Mn3CoB4 (Pm) was studied in r²SCAN, where its site moments (Co) equals 0.57 μB.
Within r2SCAN+U, CsVO(PO₄) (P2₁2₁2₁) is found to have a site moments (V) of 0.71 μB.